r2SCAN predicts that the (001) surface of BaSiSe3 in C2/m (5.3 Å film) has a valence band maximum below the vacuum level of 5.44 eV.